First-principles data

compound & symmetry & case & functional & remark & net reaction energy per atom removed [eV] \\
\hline
fluorinated anatase TiO2(101) (10.3 F nm⁻²) & - & reaction Ti* + 4 F* + HI(g) → Ti vacancy + TiF3I(g) + HF(g) at a top Ti atom (originally bonded to 4 O and 2 F), 1.16 nm² supercell & HSE06-D3(BJ)//r²SCAN+rVV10 & r2SCAN+rVV10 missed its lab check on which materials etch & 3.89 \\
GaF3(01-12) at its sixfold site & - & reaction Ga* + 3 F* + 3 HBr(g) → Ga vacancy + GaBr3(g) + 3 HF(g) at a top Ga atom (originally bonded to 6 F), 2.01 nm² cell & ωB97M-V//r²SCAN+rVV10 & r2SCAN+rVV10 missed its lab check on which materials etch & 2.80 \\
periodic bulk crystal of FeCl2 & C2/m & etch reaction FeCl2(s) + HI(g) → FeClI(g) + HCl(g) & RPBE//r²SCAN+rVV10 & only r2SCAN+rVV10 has a lab check's verdict & 0.57 \\
periodic bulk crystal of InF3 & R-3c & etch reaction InF3(s) + N2H4(g) → InF3(N2H4)(g) & HSE06-D3(BJ)//r²SCAN+rVV10 & only r2SCAN+rVV10 has a lab check's verdict & 1.79 \\
bulk MgF2 & P42/mnm & etch reaction MgF2(s) + 2 N2H4(g) → MgF2(N2H4)2(g) & rev-vdW-DF2//r²SCAN+rVV10 & only r2SCAN+rVV10 has a lab check's verdict & 1.37 \\
fluorinated rutile SnO2(110) surface with F coverage of 9.3 nm⁻² & - & reaction Sn* + 4 F* + Zn(C2H5)2(g) → Sn vacancy + SnF3(C2H5)(g) + ZnF(C2H5)(g) at a top Sn atom (originally bonded to 5 O and 1 F), 1.29 nm² supercell & HSE06-D3(BJ)//r²SCAN+rVV10 & r2SCAN+rVV10 missed its lab check on which materials etch; sensitive to the slab's thickness & 4.67 \\
HfO2(-111) (monoclinic, fluorinated surface, 18.3 F/nm²) & - & reaction Hf* + 4 F* + 4 CF3COOH(g) → Hf vacancy + Hf(CF3COO)4(g) + 4 HF(g) at a top Hf atom (originally bonded to 6 F; already out on the surface, 6.3 Å from its lattice site), 1.31 nm² supercell with the surface rebuilt & RPBE//r²SCAN+rVV10 & r2SCAN+rVV10 missed its lab check on which materials etch; the surface has many rebuilt forms, and lower ones may exist; the surface is metastable, as it has a lower form & 2.64 \\
(111)-oriented CdF2 surface & - & reaction Cd* + 2 F* + 2 pyridine(g) → Cd vacancy + CdF2(py)2(g) (py = pyridine) at a top Cd atom (originally bonded to 7 F), 1.50 nm² supercell & r²SCAN+rVV10 & not checked against measurements & 2.87 \\
CuCl2(001) & - & reaction Cu* + 2 Cl* + dmpe(g) → Cu vacancy + CuCl2(dmpe)(g) (dmpe = 1,2-bis(dimethylphosphino)ethane) at a top Cu atom (originally bonded to 4 Cl), 1.67 nm² cell & RPBE//r²SCAN+rVV10 & not checked against measurements; a lower magnetic state may exist; its electronic state is in doubt & -0.22 \\
surface-chlorinated monoclinic HfO2(-111) (Cl coverage: 9.2 atoms/nm²) & - & reaction Hf* + 4 Cl* + 2 CH3COOH(g) → Hf vacancy + HfCl2(CH3COO)2(g) + 2 HCl(g) at a top Hf atom (originally bonded to 4 O and 3 Cl), 1.31 nm² supercell & r²SCAN+rVV10 & this method missed its lab check on which materials etch; includes the strain of a crowded layer; may include a rearrangement of the surface & 1.25 \\
periodic bulk crystal of Ga2O3 & C2/m & etch reaction 1/2 Ga2O3(s) + 3 HCl(g) + N2H4(g) → GaCl3(N2H4)(g) + 1.5 H2O(g) & HSE06-D3(BJ)//r²SCAN+rVV10 & only r2SCAN+rVV10 has a lab check's verdict & -1.58 \\
bulk ScF3 & Pm-3m & etch reaction ScF3(s) + PEt3(g) → ScF3(PEt3)(g) & rev-vdW-DF2//r²SCAN+rVV10 & only r2SCAN+rVV10 has a lab check's verdict & 1.89 \\
(10-10)-oriented LaCl3 surface & - & reaction La* + 3 Cl* + H2(g) → La vacancy + LaHCl2(g) + HCl(g) at a top La atom (originally bonded to 8 Cl), 1.96 nm² supercell & HSE06-D3(BJ)//r²SCAN+rVV10 & r2SCAN+rVV10 missed its lab check on which materials etch & 7.48 \\
β-PbF2 (111) surface & - & reaction Pb* + 2 F* + 2 SiH4(g) → Pb vacancy + PbH2(g) + 2 SiH3F(g) at a top Pb atom (originally bonded to 7 F), 1.35 nm² supercell & r²SCAN+rVV10 & this method missed its lab check on which materials etch; may include a rearrangement of the surface; the vacancy's form may be peculiar to r2SCAN+rVV10 & 2.71 \\
periodic bulk crystal of NiCl2 & R-3m & etch reaction NiCl2(s) + Hacnac(g) → NiCl(acnac)(g) + HCl(g) (acnac = 4-iminopent-2-en-2-olate) & HSE06-D3(BJ)//r²SCAN+rVV10 & only r2SCAN+rVV10 has a lab check's verdict; another spin state is close in energy & 2.21 \\
W(110) with an adatom & - & reaction W* + 2 CO(g) → W(CO)2(g) at the added W atom (originally bonded to 4 W), 1.77 nm² cell & RPBE//r²SCAN+rVV10 & not checked against measurements & 2.94 \\
fluorine-terminated bixbyite-type In2O3(111) with a F surface density of 3.4 nm⁻² & - & reaction In* + 3 F* + 2 THF(g) → In vacancy + InF3(THF)2(g) at a top In atom (originally bonded to 3 O and 3 F), 1.78 nm² supercell & rev-vdW-DF2//r²SCAN+rVV10 & not checked against measurements & 3.47 \\
fluorinated α-Al2O3(0001) with 10.2 F/nm² & - & reaction Al* + 3 F* + Si(CH3)3(OCH3)(g) → Al vacancy + AlF2(OCH3)(g) + SiF(CH3)3(g) at a top Al atom (originally bonded to 3 F and 3 O), 1.37 nm² supercell with the surface rebuilt & RPBE//r²SCAN+rVV10 & r2SCAN+rVV10 missed its lab check on which materials etch; the surface has many rebuilt forms, and lower ones may exist & 2.68 \\
Ni(111) with an adatom & - & reaction Ni* + 2 HCl(g) + 2 N2H4(g) → NiCl2(N2H4)2(g) + H2(g) at the added Ni atom (originally bonded to 3 Ni), 1.30 nm² supercell & r²SCAN+rVV10 & not checked against measurements; another spin state is close in energy & -3.12 \\
bulk BaF2 & Fm-3m & etch reaction BaF2(s) + CH3OH(g) → BaF(OCH3)(g) + HF(g) & HSE06-D3(BJ)//r²SCAN+rVV10 & only r2SCAN+rVV10 has a lab check's verdict & 4.74 \\
β-ZrF4 (100) surface & - & reaction Zr* + 4 F* + DME(g) → Zr vacancy + ZrF4(DME)(g) (DME = 1,2-dimethoxyethane) at a top Zr atom (originally bonded to 6 F), 1.54 nm² supercell & rev-vdW-DF2//r²SCAN+rVV10 & not checked against measurements & 1.38 \\
fluorine-terminated bixbyite-type Y2O3(111) with a F surface density of 3.1 nm⁻² & - & reaction Y* + 3 F* + 2 HNMe2(g) → Y vacancy + YF(NMe2)2(g) + 2 HF(g) at a top Y atom (originally bonded to 3 O and 3 F), 1.94 nm² supercell & HSE06-D3(BJ)//r²SCAN+rVV10 & r2SCAN+rVV10 missed its lab check on which materials etch & 11.26 \\
β-ZrF4 (-111) surface & - & reaction Zr* + 4 F* + 3 Zn(C2H5)2(g) → Zr vacancy + ZrF(C2H5)3(g) + 3 ZnF(C2H5)(g) at a top Zr atom (originally bonded to 6 F), 1.80 nm² supercell & HSE06-D3(BJ)//r²SCAN+rVV10 & r2SCAN+rVV10 missed its lab check on which materials etch & 6.04 \\
periodic bulk crystal of LiF & Fm-3m & etch reaction LiF(s) + H2O(g) → Li(OH)(g) + HF(g) & RPBE//r²SCAN+rVV10 & only r2SCAN+rVV10 has a lab check's verdict & 3.10 \\